MgYPt$_2$ [Fm$\bar{3}$m]
functional: r2SCAN meta-GGA
B$_0$: 119 GPa